Relaxed structures from a DFT study of Bi on Al's site in GaAlAs2 (P-4m2)

They can include metastable forms and reference structures, such as a clean host or a free molecule. Learned potentials proposed many of the starting structures, and made any amorphous part.

A periodic cell (Al11As24BiGa12, charge -2), relaxed in r2SCAN with forces of up to 0.16 eV/Å left:
48
Lattice="-4.0142 -8.0284 -5.6691 4.0142 -8.0284 5.6691 -8.0284 4.0142 5.6691" pbc="T T T"
Al -5.982 -6.098 -2.95
Al -2.013 -10.034 -2.783
As -6.008 -4.14 -1.507
As -2.047 -12.055 -1.425
As -6.027 -8.02 -1.4
As -2.002 -8.169 -1.266
As -2.026 -3.833 -1.236
Ga -8.07 -4.092 -0.133
Ga -8.022 -7.997 0.041
Ga 0.029 -3.914 0.042
Ga -0.088 -12.123 0.059
Ga 0.013 -8.112 0.078
Ga -4.043 -8.02 0.052
Ga -4.098 -3.955 0.07
As -7.205 -2.013 0.676
As 0.035 -14.101 1.426
As 0.028 -5.993 1.354
As -0.033 -10.109 1.491
As -4.039 -10.041 1.468
As -8.042 -5.984 1.456
As -4.024 -5.999 1.452
As 0.015 -1.951 1.496
As -4.054 -1.981 1.563
Al -1.947 -5.951 2.778
Al 1.975 -6.022 2.837
Al -2.039 -10.052 2.915
Al -6.053 -10.048 2.863
Al 1.966 -10.035 2.873
Al -6.032 -6.009 2.862
Bi -9.108 -1.969 2.935
Al -1.995 -1.997 2.877
Al -6.223 -1.993 2.972
As -6.117 -12.077 4.221
As -6.118 -8.025 4.237
As 1.938 -8.023 4.234
As -1.991 -7.931 4.155
As -6.016 -4.051 4.308
As -2.007 -4.007 4.271
As -5.995 0.065 4.3
Ga -4.059 -7.973 5.542
Ga -0.057 -8.062 5.695
Ga 3.918 -7.998 5.687
Ga -4.016 -4.049 5.709
Ga -0.012 -4.027 5.701
As -4.057 -6.07 7.114
As -0.041 -6.043 7.095
As -4.028 -2.012 7.097
Al -2.038 -6.035 8.497

A periodic cell (Al11As24BiGa12, charge -2, atomic moments summing to 1 μB), relaxed in r2SCAN with forces of up to 0.17 eV/Å left:
48
Lattice="-4.0142 -8.0284 -5.6691 4.0142 -8.0284 5.6691 -8.0284 4.0142 5.6691" pbc="T T T"
Al -5.986 -5.976 -2.907
Al -2.015 -10.02 -2.842
Bi -1.808 -6.768 -2.422
As -2.023 -12.115 -1.505
As -6.058 -7.972 -1.458
As -5.999 -3.98 -1.48
As -1.98 -3.979 -1.412
As -2.101 -9.022 -0.65
Ga -7.996 -3.924 -0.053
Ga -0.04 -15.993 0.042
Ga -3.997 -12.009 -0.015
Ga -0.042 -11.995 -0.013
Ga -8.053 -7.963 -0.017
Ga -3.989 -3.943 -0.047
Ga -0.012 -3.936 0.003
Ga -4.15 -8.026 0.081
As -7.953 -1.883 1.266
As 0.026 -13.981 1.39
As -4.03 -5.958 1.393
As 0.006 -5.97 1.372
As -8.046 -5.935 1.389
As -4.003 -1.957 1.401
As -0.004 -1.955 1.443
As -4.14 -10.072 1.531
As 0.101 -10.016 1.467
Al -1.993 -10.002 2.761
Al -6.04 -5.971 2.804
Al -1.991 -5.959 2.769
Al -2.007 -1.966 2.83
Al -6.039 -1.947 2.76
Al -6.119 -10.046 2.909
As -1.971 -7.963 4.139
As -6.051 -7.965 4.207
As 2.024 -8.042 4.22
As -6.029 -3.954 4.194
As -2 -3.978 4.219
As -6.044 0.039 4.217
As -6.066 -12.047 4.28
Ga -3.973 -7.936 5.546
Ga 0.006 -7.996 5.621
Ga -4.02 -3.971 5.628
Ga -8.011 -3.974 5.66
As -3.993 -5.976 7.038
As 0 -5.998 7.061
As -4.038 -1.974 7.054
Al -5.95 -6.051 8.535
Al -2.006 -5.982 8.478
Al -6.038 -2.063 8.474

A periodic cell (Al11As24BiGa12, charge -1, atomic moments summing to 0.5 μB), relaxed in r2SCAN with forces of up to 0.13 eV/Å left:
48
Lattice="-4.0142 -8.0284 -5.6691 4.0142 -8.0284 5.6691 -8.0284 4.0142 5.6691" pbc="T T T"
Al -5.947 -6.062 -2.912
Al -2.01 -10.082 -2.795
As -5.979 -4.085 -1.491
As -2.019 -12.084 -1.426
As -6.028 -8.012 -1.41
As -2.059 -8.336 -1.177
As -2.047 -3.715 -1.196
Ga -8.016 -4.094 -0.144
Ga -4.016 -12.052 0.02
Ga -0.034 -12.117 0.026
Ga -8.045 -8.006 0
Ga -4.083 -8.056 0.092
Ga 0.005 -8.116 0.073
Ga -4.084 -3.951 0.081
Ga 0.011 -3.926 0.065
As -7.591 -1.997 0.972
As 0.058 -14.089 1.409
As -8.044 -5.996 1.428
As -4.012 -6.004 1.442
As 0.024 -6.008 1.364
As -4.046 -10.069 1.487
As 0.008 -10.119 1.469
As -4.013 -1.968 1.52
As 0.027 -1.947 1.488
Al -6.033 -6.01 2.832
Al -1.954 -5.975 2.79
Al 1.993 -6.024 2.829
Al -6.053 -10.057 2.862
Al -2.007 -10.047 2.855
Al 1.992 -9.996 2.855
Al -6.082 -1.985 2.873
Al -1.981 -1.992 2.869
Bi -9.428 -2.013 3.086
As -6.078 -12.077 4.225
As -6.071 -8.022 4.222
As -1.956 -7.968 4.164
As 1.99 -8.005 4.233
As -6.053 -4.019 4.255
As -2.008 -4.009 4.256
As -6.052 0.036 4.258
Ga -3.997 -7.944 5.516
Ga -0.006 -8.038 5.685
Ga 3.977 -8.007 5.679
Ga -4.03 -4.015 5.67
As -4.043 -6.039 7.076
As 0.001 -6.032 7.101
As -4.022 -2 7.08
Al -2.027 -6.029 8.475

A periodic cell (Al11As24BiGa12, charge -1, atomic moments summing to 0.5 μB), relaxed in r2SCAN with forces of up to 0.12 eV/Å left:
48
Lattice="-4.0142 -8.0284 -5.6691 4.0142 -8.0284 5.6691 -8.0284 4.0142 5.6691" pbc="T T T"
Al -6.02 -6.029 -2.9
Bi -2.583 -5.989 -2.514
As -2.049 -12.041 -1.537
As -5.984 -8.027 -1.457
As -5.989 -4.033 -1.47
As -1.927 -8.351 -1.246
As -1.945 -3.632 -1.193
Ga -3.996 -8.093 0.012
Ga -7.997 -3.984 -0.033
Ga -4.021 -3.948 0.025
As -0.349 -14.061 1.013
As -4.037 -10.091 1.432
As 0.017 -10.129 1.413
As -7.997 -6.026 1.355
As -3.978 -6.024 1.362
As 0.018 -6.029 1.382
As -8.101 -2.018 1.405
As 0.03 -1.927 1.44
As -4.059 -1.963 1.464
Al -6.044 -10.065 2.818
Al -2.002 -10.06 2.806
Al -9.995 -6.038 2.766
Al -5.989 -6.028 2.776
Al -1.988 -6.035 2.796
Al -6.104 -1.992 2.81
Al -2.005 -1.992 2.813
As 1.956 -8.037 4.134
As -6.019 -12.078 4.201
As -6.001 -8.028 4.179
As -1.999 -8.043 4.196
As -6.014 -4.026 4.201
As -1.99 -4.016 4.192
As -6.028 0.008 4.231
Ga -8.06 -7.988 5.5
Ga -3.996 -8.076 5.641
Ga 0.001 -8.037 5.64
Ga -3.997 -4.015 5.607
Ga 0.008 -4.035 5.634
Ga -3.987 -0.007 5.614
Ga -7.942 -4.082 5.721
Ga -7.954 0.066 5.742
As -4.02 -6.028 7.016
As -4.012 -2.017 7.043
As -0.04 -6.036 7.059
Al -6.011 -6.005 8.433
Al -2.038 -6.037 8.454
Al -6.015 -2.011 8.465
Ga -4.06 -4.084 11.184

A periodic cell (Al11As24BiGa12, charge -1, atomic moments summing to 0.5 μB), relaxed in r2SCAN:
48
Lattice="-4.0142 -8.0284 -5.6691 4.0142 -8.0284 5.6691 -8.0284 4.0142 5.6691" pbc="T T T"
Al -6.067 -6.074 -2.872
As -2.035 -12.002 -1.472
As -5.964 -4.068 -1.484
As -6.027 -8.029 -1.397
As -2.001 -8.001 -1.388
As -2.024 -3.604 -1.024
Ga -7.976 -4.117 -0.085
Ga -0.055 -12.062 -0.035
Ga -4.006 -12.04 -0.001
Ga -0.022 -8.058 0.026
Ga -3.998 -8.046 0.012
Ga -4.089 -3.977 0.13
Ga 0.049 -3.949 0.138
As -0.268 -14.131 1.2
As -7.678 -2.1 1.189
As -0.013 -10.084 1.418
As -4.026 -10.045 1.439
As -8.016 -6.047 1.426
As -4.023 -6.04 1.449
As 0.021 -6.025 1.417
As -3.998 -1.95 1.504
As 0.067 -1.932 1.499
Bi -9.988 -1.501 2.612
Al -6.029 -10.056 2.837
Al 1.97 -10.055 2.836
Al -2.005 -10.046 2.832
Al -1.98 -6 2.815
Al 2.005 -5.988 2.842
Al -6.019 -6.054 2.858
Al -9.993 -5.941 2.886
Al -5.977 -2.013 2.894
Al -1.965 -1.994 2.854
As -6.028 -12.082 4.224
As -1.978 -8.009 4.194
As 1.974 -8.014 4.172
As -2.004 -4.012 4.245
As -6.035 -8.065 4.261
As -6.033 -4.042 4.268
As -6.061 0.005 4.272
Ga -3.977 -8.059 5.623
Ga 0.009 -8.034 5.657
Ga -4.012 -4.046 5.683
Ga -4.031 -0.024 5.679
As -4.055 -6.075 7.081
As -0.057 -6.033 7.078
As -4.02 -2.028 7.091
Al -2.052 -6.05 8.485
Ga -4.062 -4.097 11.253

A periodic cell (Al11As24BiGa12, charge -1, net moment 1 μB), relaxed in HSE06 with forces of up to 0.11 eV/Å left:
48
Lattice="-4.0142 -8.0284 -5.6691 4.0142 -8.0284 5.6691 -8.0284 4.0142 5.6691" pbc="T T T"
Al -5.94 -6.065 -2.916
Al -2.002 -10.084 -2.8
As -5.988 -4.088 -1.487
As -2.009 -12.081 -1.424
As -6.034 -8.014 -1.411
As -2.062 -8.33 -1.193
As -2.053 -3.718 -1.205
Ga -8.023 -4.084 -0.131
Ga -0.033 -16.036 0.021
Ga -0.028 -12.106 0.037
Ga -4.009 -12.05 0.015
Ga -4.089 -8.061 0.087
Ga -0.003 -8.098 0.063
Ga -4.092 -3.956 0.079
Ga 0.006 -3.93 0.054
As -7.609 -1.995 0.99
As 0.096 -14.083 1.432
As -8.046 -6.003 1.415
As -4.017 -6.008 1.439
As 0.02 -6.003 1.366
As -4.047 -10.07 1.49
As 0.004 -10.099 1.472
As -4.009 -1.969 1.514
As 0.03 -1.956 1.488
Al 1.998 -9.999 2.846
Al -6.039 -6.013 2.826
Al -1.958 -5.974 2.79
Al 1.991 -6.026 2.832
Al -6.056 -10.059 2.865
Al -2.01 -10.045 2.867
Al -6.07 -1.985 2.863
Al -1.978 -1.995 2.87
Bi -9.425 -2.003 3.124
As -6.08 -12.083 4.228
As -6.073 -8.02 4.222
As -1.957 -7.966 4.173
As 1.999 -8.011 4.233
As -6.061 -4.02 4.245
As -2.004 -4.01 4.257
As -6.057 0.035 4.252
Ga -4.001 -7.952 5.524
Ga 0.001 -8.038 5.681
Ga -4.035 -4.014 5.657
Ga -4.037 0.011 5.667
As -4.038 -6.035 7.066
As 0.006 -6.031 7.098
As -4.026 -2.008 7.082
Al -2.024 -6.029 8.47

A periodic cell (Al11As24BiGa12, charge -2), relaxed in HSE06:
48
Lattice="-4.0142 -8.0284 -5.6691 4.0142 -8.0284 5.6691 -8.0284 4.0142 5.6691" pbc="T T T"
Al -5.968 -6.094 -2.966
Al -2.019 -10.019 -2.786
As -6.009 -4.146 -1.507
As -2.039 -12.045 -1.435
As -6.019 -8.012 -1.409
As -2.003 -8.154 -1.269
As -2.026 -3.857 -1.245
Ga -8.072 -4.085 -0.14
Ga -8.011 -7.993 0.042
Ga 0.024 -3.911 0.047
Ga -0.095 -12.149 0.07
Ga 0.011 -8.115 0.077
Ga -4.041 -8.024 0.054
Ga -4.099 -3.947 0.063
As -7.207 -2.014 0.692
As -4.015 -5.992 1.442
As 0.036 -5.997 1.352
As 0.073 -14.102 1.46
As -0.038 -10.123 1.484
As -4.036 -10.048 1.471
As -8.045 -5.975 1.454
As 0.016 -1.927 1.484
As -4.07 -1.989 1.578
Al -1.942 -5.957 2.777
Al 1.978 -6.027 2.847
Al -2.036 -10.054 2.919
Al 1.956 -10.052 2.872
Al -6.049 -10.047 2.869
Al -6.028 -6.014 2.851
Bi -9.113 -1.975 2.941
Al -1.996 -1.991 2.865
Al -6.237 -1.986 2.981
As -6.124 -12.081 4.219
As -6.133 -8.021 4.241
As 1.939 -8.039 4.231
As -1.991 -7.934 4.17
As -6.019 -4.055 4.301
As -2.012 -4.004 4.262
As -5.996 0.072 4.308
Ga -4.067 -7.979 5.545
Ga -0.051 -8.073 5.705
Ga 3.919 -7.968 5.69
Ga -4.018 -4.046 5.705
Ga -0.009 -4.025 5.692
As -4.067 -6.069 7.11
As -0.039 -6.041 7.093
As -4.026 -2.01 7.101
Al -2.042 -6.036 8.489

A periodic cell (Al11As24BiGa12, charge -1, net moment 1 μB), relaxed in DD-RSH-CAM:
48
Lattice="-4.0142 -8.0284 -5.6691 4.0142 -8.0284 5.6691 -8.0284 4.0142 5.6691" pbc="T T T"
Al -5.939 -6.066 -2.918
Al -2.005 -10.089 -2.803
As -5.991 -4.09 -1.495
As -2.006 -12.083 -1.427
As -6.034 -8.012 -1.417
As -2.067 -8.339 -1.196
As -2.058 -3.712 -1.209
Ga -8.024 -4.09 -0.132
Ga -0.032 -16.033 0.023
Ga -0.026 -12.109 0.042
Ga -4.008 -12.046 0.013
Ga -4.093 -8.061 0.09
Ga -0.003 -8.096 0.059
Ga -4.099 -3.953 0.079
Ga 0.005 -3.933 0.052
As -7.6 -1.994 0.985
As 0.107 -14.085 1.448
As -8.046 -6.005 1.423
As -4.016 -6.005 1.442
As 0.022 -6.005 1.371
As -4.047 -10.071 1.498
As 0.001 -10.097 1.473
As -4.009 -1.972 1.524
As 0.027 -1.956 1.49
Al 1.994 -9.994 2.844
Al -6.036 -6.013 2.826
Al -1.957 -5.973 2.79
Al 1.994 -6.026 2.831
Al -6.058 -10.059 2.866
Al -2.01 -10.044 2.87
Al -6.07 -1.985 2.864
Al -1.976 -1.995 2.873
Bi -9.42 -2.005 3.127
As -6.081 -12.084 4.223
As -6.077 -8.02 4.216
As -1.954 -7.965 4.17
As 1.998 -8.008 4.229
As -6.06 -4.02 4.24
As -6.06 0.036 4.244
As -2.005 -4.011 4.252
Ga -4.003 -7.947 5.52
Ga 0.002 -8.043 5.683
Ga -4.035 -4.016 5.659
Ga -4.039 0.013 5.664
As -4.039 -6.037 7.075
As 0.008 -6.029 7.099
As -4.025 -2.006 7.082
Al -2.022 -6.029 8.468

A periodic cell (Al11As24BiGa12, charge -2), relaxed in DD-RSH-CAM:
48
Lattice="-4.0142 -8.0284 -5.6691 4.0142 -8.0284 5.6691 -8.0284 4.0142 5.6691" pbc="T T T"
Al -5.971 -6.095 -2.967
Al -2.017 -10.031 -2.785
As -6.012 -4.146 -1.513
As -2.039 -12.055 -1.435
As -6.026 -8.011 -1.412
As -2.006 -8.165 -1.273
As -2.037 -3.849 -1.245
Ga -8.072 -4.086 -0.139
Ga -8.017 -7.991 0.042
Ga 0.025 -3.914 0.038
Ga -0.092 -12.137 0.071
Ga 0.014 -8.111 0.073
Ga -4.046 -8.022 0.053
Ga -4.111 -3.949 0.072
As -7.189 -2.012 0.693
As 0.034 -5.995 1.352
As 0.071 -14.1 1.458
As -0.039 -10.112 1.495
As -4.036 -10.043 1.474
As -8.044 -5.974 1.461
As -4.018 -5.997 1.454
As 0.014 -1.94 1.494
As -4.062 -1.987 1.583
Al -1.941 -5.955 2.775
Al 1.978 -6.028 2.84
Al -2.041 -10.054 2.92
Al -6.049 -10.046 2.864
Al 1.958 -10.043 2.875
Al -6.029 -6.014 2.856
Bi -9.111 -1.974 2.941
Al -1.995 -1.993 2.872
Al -6.225 -1.99 2.978
As -6.123 -12.076 4.214
As -6.13 -8.025 4.235
As 1.937 -8.03 4.233
As -1.994 -7.933 4.159
As -6.016 -4.054 4.296
As -2.007 -4.006 4.26
As -5.996 0.071 4.294
Ga -4.064 -7.977 5.544
Ga -0.06 -8.074 5.705
Ga 3.922 -7.978 5.692
Ga -4.014 -4.049 5.703
Ga -0.009 -4.023 5.695
As -4.066 -6.071 7.118
As -0.039 -6.041 7.097
As -4.025 -2.012 7.1
Al -2.041 -6.033 8.488
